| compound | symmetry | system | method | remark | substitution energy [eV] |
|---|---|---|---|---|---|
| Sn2GeSeTe2 | P3m1 | Bi substituting for Se (next to 6 Sn), 1 in 6 | hybrid DFT (HSE06) | doubtful: it includes the strain energy of another functional's geometry | 1.5 |
| In8P5Sb3 | Pm | substitutional Te impurity at the Sb site (TeSb) (site 1 of 3), 1 in every 6 substituted | r²SCAN+D3(BJ) | - | 0.0 |
| In3Al2P5 | C2/m | substitutional Cd impurity at the Al site (CdAl), 1 in every 6 substituted | r²SCAN+rVV10 | - | 1.0 |
| Y3Sb2Se | P-3m1 | P substituting for Se, 1 in 4 | hybrid DFT (HSE06) | - | 0.2 |
| titanium dioxide-II | - | substitutional As impurity at the Ti site (AsTi), 1 in every 8 substituted | r²SCAN+D3(BJ)-ATM | - | 7.1 |
| scheelite-type SrMoO4 | I41/a | Ir substituting for Sr, 1 in 4 | DFT (PBEsol) | - | 9.3 |
| chalcopyrite silver aluminum selenide | - | substitutional S impurity at the Se site (SSe), 1 in every 16 substituted | DFT (r2SCAN) | - | -0.3 |
| LaPt4Zn6 | P-6m2 | substitutional Au impurity at the Zn site (AuZn) (11-fold site), 1 in every 18 substituted | r²SCAN+SOC | doubtful: it includes the strain energy of another functional's geometry | 0.7 |
| CsGaSe2 | C2/c | substitutional As impurity at the Se site (AsSe), 1 in every 16 substituted | SevenNet-l3i5 (machine-learned potential) | - | 1.6 |
| ScFeCo2C | P4/mmm | substitutional Ni impurity at the Co site (NiCo), 1 in every 12 substituted | SevenNet-0 (machine-learned potential) | - | -0.2 |
| Sc2Pt4AlSi3 | P-4m2 | substitutional Ge impurity at the Si site (GeSi) (8-fold site), 1 in every 12 substituted | MS1 | doubtful: it includes the strain energy of another functional's geometry | 0.1 |
| pentaniobium trisilicide (Nb5Si3) | Fmmm | substitutional Ir impurity at the Nb site (IrNb) (site 1 of 3), 1 in every 20 substituted | r²SCAN+SOC | doubtful: it includes the strain energy of another functional's geometry | 0.4 |